Computed values

- HfTe2Cl2 in C2/m, (110) surface, 10.7 Å film: PBEsol (remark: doubtful) mean density of states in a window of roughly ±0.2 eV centred on EF 0.304 states/eV per atom
- orthorhombic Fe2NiB(100) surface in Pnma, 7.9 Å film: LDA mean density of states in a window of roughly ±0.2 eV centred on EF 0.977 states/eV per atom, spin polarization P close to the Fermi level -34.93 %, highest spin moment of any atom 2.738 Bohr magnetons
- rhombohedral Pd2AgSn4(10-11) surface in R-3m, 11.2 Å film: PBEsol mean density of states in a window of roughly ±0.2 eV centred on EF 0.345 states/eV per atom
- ScHfRhZn in P4mm: r2SCAN mean density of states in a window of roughly ±0.2 eV centred on EF 0.730 states/eV per atom, avg. Fermi velocity vF 3.432 10⁵ m/s
- rhombohedral AuSn2Sb(11-20) surface in R-3m, 4.2 Å film: HSE06 mean density of states in a window of roughly ±0.2 eV centred on EF 0.400 states/eV per atom
- monoclinic CoNi2Se4(010) surface in C2/m, 3.6 Å film: HSE06 mean density of states in a window of roughly ±0.2 eV centred on EF 0.449 states/eV per atom
- Nb5V in C2/m, (010) surface, 6.8 Å film: optB88-vdW (remark: doubtful) mean density of states in a window of roughly ±0.2 eV centred on EF 1.336 states/eV per atom
- monoclinic Pd2Au2AgCu2(001) surface in C2/m, 5.9 Å film: r2SCAN+SOC (remark: doubtful) mean density of states in a window of roughly ±0.2 eV centred on EF 0.312 states/eV per atom
- tetragonal V5S4 in I4/m: PBEsol mean density of states in a window of roughly ±0.2 eV centred on EF 0.617 states/eV per atom
- rocksalt SnAs(110) surface in Fm-3m, 4.0 Å film: r2SCAN mean density of states in a window of roughly ±0.2 eV centred on EF 0.734 states/eV per atom
- Nb2W2Mo in Fmm2, (110) surface, 9.1 Å film: r2SCAN+SOC mean density of states in a window of roughly ±0.2 eV centred on EF 0.788 states/eV per atom
- CaBSi in P-6m2, (11-20) surface, 10.6 Å film: WC mean density of states in a window of roughly ±0.2 eV centred on EF 0.427 states/eV per atom
- YbPb3, (111) film, about 8 Å thick, with Sn for the outermost Pb: PBEsol (remark: doubtful) mean density of states in a window of roughly ±0.2 eV centred on EF 0.771 states/eV per atom
- monoclinic ordered Ba0.5Sr1.5Cu(110) surface in C2/m, 8.3 Å film: HSE06 mean density of states in a window of roughly ±0.2 eV centred on EF 0.764 states/eV per atom
- tetragonal Cr8Co(100) surface in I4/mmm, 8.4 Å film: PBEsol (remark: doubtful) mean density of states in a window of roughly ±0.2 eV centred on EF 1.126 states/eV per atom, spin polarization P close to the Fermi level -2.53 %, highest spin moment of any atom 2.313 Bohr magnetons
- LaIrNi2 in R3m, (11-20) surface, 8.4 Å film: LDA mean density of states in a window of roughly ±0.2 eV centred on EF 1.177 states/eV per atom
- Pt5Ni, thin (010)-oriented layer, about 12 Å thick, with Pd for the outermost Pt: r2SCAN mean density of states in a window of roughly ±0.2 eV centred on EF 1.289 states/eV per atom, spin polarization P close to the Fermi level -32.48 %, highest spin moment of any atom 1.114 Bohr magnetons
- hexagonal Zr2Ge(10-10) surface in P-62m, 19.2 Å film: SOGGA mean density of states in a window of roughly ±0.2 eV centred on EF 0.839 states/eV per atom
- NiCuAl in Cmcm, (010) surface, 11.7 Å film: HSE06 (remark: doubtful) mean density of states in a window of roughly ±0.2 eV centred on EF 0.367 states/eV per atom
- TaW2S6 in Cm, sheet, 2 layers: HSE06+D3(BJ) mean density of states in a window of roughly ±0.2 eV centred on EF 0.223 states/eV per atom
- Ta4NbIr5 in P4/mmm: r2SCAN-L mean density of states in a window of roughly ±0.2 eV centred on EF 0.782 states/eV per atom
- SrPtIn, thin (001)-oriented layer, about 14 Å thick (on the ordered crystal's own axes), with Cu for the outermost Pt: r2SCAN mean density of states in a window of roughly ±0.2 eV centred on EF 0.526 states/eV per atom
- MgPdGa in Pnma, (010) surface, 8.3 Å film: r2SCAN+SOC (remark: doubtful) mean density of states in a window of roughly ±0.2 eV centred on EF 0.315 states/eV per atom
- Co3Ni2Al5 in P4/mmm: HSE06 mean density of states in a window of roughly ±0.2 eV centred on EF 0.175 states/eV per atom
- HfZn8 in I4/mmm, (110) surface, 11.7 Å film: r2SCAN mean density of states in a window of roughly ±0.2 eV centred on EF 0.370 states/eV per atom
- trigonal Pd2CuIn in P3m1: PBEsol mean density of states in a window of roughly ±0.2 eV centred on EF 0.483 states/eV per atom, avg. Fermi velocity vF 5.401 10⁵ m/s, Voigt–Reuss–Hill shear modulus 39.96 GPa, VRH Young's modulus 109.4 GPa, stiffness matrix element C11 169.5 GPa, stiffness matrix element C12 116.5 GPa
- rhombohedral Mo2C in R-3m: HISS mean density of states in a window of roughly ±0.2 eV centred on EF 0.384 states/eV per atom, avg. Fermi velocity vF 7.031 10⁵ m/s
- tetragonal Ti5NiGa4(110) surface in P4/mmm, 3.9 Å film: PBEsol (remark: doubtful) mean density of states in a window of roughly ±0.2 eV centred on EF 0.977 states/eV per atom
- rhombohedral Sc4Rh2AuCu(10-10) surface in R-3m, 4.0 Å film: r2SCAN mean density of states in a window of roughly ±0.2 eV centred on EF 0.773 states/eV per atom
- monoclinic Ti6CN2O3(100) surface in C2/m, 19.1 Å film: HSE06 mean density of states in a window of roughly ±0.2 eV centred on EF 0.361 states/eV per atom
- Y3PtPd2In3 in P-62m, (10-10) surface, 13.1 Å film: GAM (remark: doubtful) mean density of states in a window of roughly ±0.2 eV centred on EF 0.707 states/eV per atom
- hexagonal Sc2SbTe(11-20) surface in P6_3/mmc, 10.2 Å film: PBEsol mean density of states in a window of roughly ±0.2 eV centred on EF 0.560 states/eV per atom